Ce2PbRb2S6 (C2/m)
functional: r2SCAN+rVV10
zz component of the Rb electric-field-gradient tensor in its principal axis system: -4.46 ×10²¹ V/m²
Rb-site field-gradient asymmetry parameter: 0.47
magnitude of the Rb quadrupole coupling constant: 14.4 MHz
frequency of the uppermost Rb NQR line: 7.46 MHz
zz component of the Pb electric-field-gradient tensor in its principal axis system: -5.12 ×10²¹ V/m²
Pb-site field-gradient asymmetry parameter: 0.88

K2O17Ti8 (C2/m)
functional: DFT (r2SCAN)
zz component of the K electric-field-gradient tensor in its principal axis system: 2.38 ×10²¹ V/m²
K-site field-gradient asymmetry parameter: 0.22
magnitude of the K quadrupole coupling constant: 3.47 MHz
frequency of the uppermost K NQR line: 1.75 MHz

Y3Mg3PdCuAl (P-6)
functional: DFT (r2SCAN)
zz component of the Y electric-field-gradient tensor in its principal axis system: 4.09 ×10²¹ V/m²
Y-site field-gradient asymmetry parameter: 0.25
zz component of the Mg electric-field-gradient tensor in its principal axis system: 0.18 ×10²¹ V/m²
Mg-site field-gradient asymmetry parameter: 0.53
magnitude of the Mg quadrupole coupling constant: 0.890 MHz
frequency of the uppermost Mg NQR line: 0.254 MHz

H6Na2O6Ru (P-3)
functional: r2SCAN+rVV10
zz component of the Na electric-field-gradient tensor in its principal axis system: 0.86 ×10²¹ V/m²
Na-site field-gradient asymmetry parameter: 0.00
magnitude of the Na quadrupole coupling constant: 2.16 MHz
frequency of the uppermost Na NQR line: 1.08 MHz
zz component of the Ru electric-field-gradient tensor in its principal axis system: -23.5 ×10²¹ V/m²
Ru-site field-gradient asymmetry parameter: 0.02

Au2ClCs6F3 (C2/m)
functional: r2SCAN+rVV10
zz component of the Cl electric-field-gradient tensor in its principal axis system: 0.68 ×10²¹ V/m²
Cl-site field-gradient asymmetry parameter: 0.07
magnitude of the Cl quadrupole coupling constant: 1.35 MHz
frequency of the uppermost Cl NQR line: 0.675 MHz

Ag2Ga5Zn5 (C2/m)
functional: DFT (r2SCAN)
zz component of the Ag electric-field-gradient tensor in its principal axis system: -2.51 ×10²¹ V/m²
Ag-site field-gradient asymmetry parameter: 0.02

Ga4NiRhSr2 (Amm2)
functional: DFT (r2SCAN)
zz component of the Ni electric-field-gradient tensor in its principal axis system: -2.81 ×10²¹ V/m²
Ni-site field-gradient asymmetry parameter: 0.95
magnitude of the Ni quadrupole coupling constant: 11.0 MHz
frequency of the uppermost Ni NQR line: 6.29 MHz
zz component of the Rh electric-field-gradient tensor in its principal axis system: 6.53 ×10²¹ V/m²
Rh-site field-gradient asymmetry parameter: 0.32

CsRbCuAs (Ama2)
functional: r2SCAN+rVV10
zz component of the Cs electric-field-gradient tensor in its principal axis system: -6.07 ×10²¹ V/m²
Cs-site field-gradient asymmetry parameter: 0.06
magnitude of the Cs quadrupole coupling constant: 0.503 MHz
frequency of the uppermost Cs NQR line: 0.108 MHz
zz component of the Rb electric-field-gradient tensor in its principal axis system: -3.17 ×10²¹ V/m²
Rb-site field-gradient asymmetry parameter: 0.20

NiPdPuO6 (P-31c)
functional: r2SCAN+U
zz component of the Ni electric-field-gradient tensor in its principal axis system: -0.49 ×10²¹ V/m²
Ni-site field-gradient asymmetry parameter: 0.00
magnitude of the Ni quadrupole coupling constant: 1.92 MHz
frequency of the uppermost Ni NQR line: 0.959 MHz
zz component of the O electric-field-gradient tensor in its principal axis system: 10.5 ×10²¹ V/m²
O-site field-gradient asymmetry parameter: 0.98

In3IrPd2Y3 (P-62m)
functional: DFT (r2SCAN)
zz component of the In electric-field-gradient tensor in its principal axis system: 2.36 ×10²¹ V/m²
In-site field-gradient asymmetry parameter: 0.26
magnitude of the In quadrupole coupling constant: 44.1 MHz
frequency of the uppermost In NQR line: 7.30 MHz

Ti3FeRh2 (Cmmm)
functional: DFT (r2SCAN)
zz component of the Fe electric-field-gradient tensor in its principal axis system: -2.23 ×10²¹ V/m²
Fe-site field-gradient asymmetry parameter: 0.13
zz component of the Rh electric-field-gradient tensor in its principal axis system: 1.68 ×10²¹ V/m²
Rh-site field-gradient asymmetry parameter: 0.70

Cu2In2SiS6 (Cc)
functional: DFT (r2SCAN)
zz component of the Si electric-field-gradient tensor in its principal axis system: -0.53 ×10²¹ V/m²
Si-site field-gradient asymmetry parameter: 0.93

ordered CrTeI0.5Cl0.5 (Pmm2)
functional: r2SCAN+rVV10
zz component of the I electric-field-gradient tensor in its principal axis system: -31.1 ×10²¹ V/m²
I-site field-gradient asymmetry parameter: 0.02
magnitude of the I quadrupole coupling constant: 517 MHz
frequency of the uppermost I NQR line: 155 MHz
zz component of the Cl electric-field-gradient tensor in its principal axis system: -8.81 ×10²¹ V/m²
Cl-site field-gradient asymmetry parameter: 0.78

MgYZn (Pnma)
functional: DFT (r2SCAN)
zz component of the Zn electric-field-gradient tensor in its principal axis system: -1.20 ×10²¹ V/m²
Zn-site field-gradient asymmetry parameter: 1
magnitude of the Zn quadrupole coupling constant: 3.55 MHz
frequency of the uppermost Zn NQR line: 0.939 MHz

CaPt2Zn3 (P6/mmm)
functional: DFT (r2SCAN)
zz component of the Ca electric-field-gradient tensor in its principal axis system: 6.65 ×10²¹ V/m²
Ca-site field-gradient asymmetry parameter: 0.00
magnitude of the Ca quadrupole coupling constant: 6.56 MHz
frequency of the uppermost Ca NQR line: 1.41 MHz
zz component of the Zn electric-field-gradient tensor in its principal axis system: 9.54 ×10²¹ V/m²
Zn-site field-gradient asymmetry parameter: 0.46

Y3Pd4In2 (C2/m)
functional: DFT (r2SCAN)
zz component of the In electric-field-gradient tensor in its principal axis system: 16.4 ×10²¹ V/m²
In-site field-gradient asymmetry parameter: 0.06
magnitude of the In quadrupole coupling constant: 307 MHz
frequency of the uppermost In NQR line: 51.1 MHz

MgMnTe2 (P-4m2)
functional: r2SCAN+rVV10
zz component of the Mg electric-field-gradient tensor in its principal axis system: -0.119 ×10²¹ V/m²
Mg-site field-gradient asymmetry parameter: 0.00
magnitude of the Mg quadrupole coupling constant: 0.573 MHz
frequency of the uppermost Mg NQR line: 0.172 MHz
zz component of the Mn electric-field-gradient tensor in its principal axis system: 0.31 ×10²¹ V/m²
Mn-site field-gradient asymmetry parameter: 0.00

Cl4F2K2Ru (C2/m)
functional: DFT (r2SCAN)
zz component of the K electric-field-gradient tensor in its principal axis system: -1.08 ×10²¹ V/m²
K-site field-gradient asymmetry parameter: 0.70
magnitude of the K quadrupole coupling constant: 1.57 MHz
frequency of the uppermost K NQR line: 0.849 MHz
zz component of the Ru electric-field-gradient tensor in its principal axis system: 15.6 ×10²¹ V/m²
Ru-site field-gradient asymmetry parameter: 0.01

Co3YZr2 (P4/mmm)
functional: DFT (r2SCAN)
zz component of the Y electric-field-gradient tensor in its principal axis system: -5.57 ×10²¹ V/m²
Y-site field-gradient asymmetry parameter: 0.00
zz component of the Zr electric-field-gradient tensor in its principal axis system: 2.14 ×10²¹ V/m²
Zr-site field-gradient asymmetry parameter: 0.00
magnitude of the Zr quadrupole coupling constant: 9.12 MHz
frequency of the uppermost Zr NQR line: 2.74 MHz

C17H16Br2N2O2Zn (P-1)
functional: r2SCAN+rVV10
zz component of the Zn electric-field-gradient tensor in its principal axis system: 4.93 ×10²¹ V/m²
Zn-site field-gradient asymmetry parameter: 0.48
magnitude of the Zn quadrupole coupling constant: 14.5 MHz
frequency of the uppermost Zn NQR line: 4.19 MHz

CdF11NaZr2 (C2/m)
functional: DFT (r2SCAN)
zz component of the Na electric-field-gradient tensor in its principal axis system: 1.53 ×10²¹ V/m²
Na-site field-gradient asymmetry parameter: 0.52
magnitude of the Na quadrupole coupling constant: 3.85 MHz
frequency of the uppermost Na NQR line: 2.01 MHz
zz component of the Cd electric-field-gradient tensor in its principal axis system: -2.16 ×10²¹ V/m²
Cd-site field-gradient asymmetry parameter: 0.20

Mg3Ni2Ga2 (Pbcm)
functional: DFT (r2SCAN)
zz component of the Ni electric-field-gradient tensor in its principal axis system: -2.94 ×10²¹ V/m²
Ni-site field-gradient asymmetry parameter: 0.60
magnitude of the Ni quadrupole coupling constant: 11.5 MHz
frequency of the uppermost Ni NQR line: 6.10 MHz

Ag3Sc3Te8Ti (R-3m)
functional: r2SCAN+rVV10
zz component of the Ti electric-field-gradient tensor in its principal axis system: -1.33 ×10²¹ V/m²
Ti-site field-gradient asymmetry parameter: 0.00
magnitude of the Ti quadrupole coupling constant: 7.93 MHz
frequency of the uppermost Ti NQR line: 1.70 MHz

C9H7ClN2 (P-1)
functional: r2SCAN+rVV10
zz component of the Cl electric-field-gradient tensor in its principal axis system: 33.6 ×10²¹ V/m²
Cl-site field-gradient asymmetry parameter: 0.20
magnitude of the Cl quadrupole coupling constant: 66.4 MHz
frequency of the uppermost Cl NQR line: 33.4 MHz

BeF3Na (C2/c)
functional: DFT (r2SCAN)
zz component of the Be electric-field-gradient tensor in its principal axis system: -0.39 ×10²¹ V/m²
Be-site field-gradient asymmetry parameter: 0.63
magnitude of the Be quadrupole coupling constant: 0.501 MHz
frequency of the uppermost Be NQR line: 0.267 MHz

PaRb2SnTe4 (P2/m)
functional: r2SCAN+rVV10
zz component of the Sn electric-field-gradient tensor in its principal axis system: 2.95 ×10²¹ V/m²
Sn-site field-gradient asymmetry parameter: 0.07

C21H15BiO6 (R3)
functional: r2SCAN+rVV10
zz component of the Bi electric-field-gradient tensor in its principal axis system: -18.4 ×10²¹ V/m²
Bi-site field-gradient asymmetry parameter: 0.00
magnitude of the Bi quadrupole coupling constant: 188 MHz
frequency of the uppermost Bi NQR line: 31.3 MHz

Co2TiY (P4/mmm)
functional: DFT (r2SCAN)
zz component of the Co electric-field-gradient tensor in its principal axis system: -1.97 ×10²¹ V/m²
Co-site field-gradient asymmetry parameter: 0.00
magnitude of the Co quadrupole coupling constant: 20.0 MHz
frequency of the uppermost Co NQR line: 4.29 MHz

FO12Sc3Se4 (P63)
functional: DFT (r2SCAN)
zz component of the Sc electric-field-gradient tensor in its principal axis system: 3.38 ×10²¹ V/m²
Sc-site field-gradient asymmetry parameter: 0.44
magnitude of the Sc quadrupole coupling constant: 18.0 MHz
frequency of the uppermost Sc NQR line: 3.78 MHz
zz component of the F electric-field-gradient tensor in its principal axis system: -6.42 ×10²¹ V/m²
F-site field-gradient asymmetry parameter: 0.00

Cu2Se (P43212)
functional: DFT (r2SCAN)
zz component of the Cu electric-field-gradient tensor in its principal axis system: 4.57 ×10²¹ V/m²
Cu-site field-gradient asymmetry parameter: 0.47
magnitude of the Cu quadrupole coupling constant: 24.3 MHz
frequency of the uppermost Cu NQR line: 12.6 MHz
zz component of the Se electric-field-gradient tensor in its principal axis system: -15.6 ×10²¹ V/m²
Se-site field-gradient asymmetry parameter: 0.23

InSrY (Pnma)
functional: DFT (r2SCAN)
zz component of the In electric-field-gradient tensor in its principal axis system: -2.92 ×10²¹ V/m²
In-site field-gradient asymmetry parameter: 0.65
magnitude of the In quadrupole coupling constant: 54.6 MHz
frequency of the uppermost In NQR line: 8.78 MHz

Ba3O9U2V (P-3m1)
functional: r2SCAN+U
zz component of the V electric-field-gradient tensor in its principal axis system: -0.162 ×10²¹ V/m²
V-site field-gradient asymmetry parameter: 0.00
magnitude of the V quadrupole coupling constant: 0.204 MHz
frequency of the uppermost V NQR line: 0.044 MHz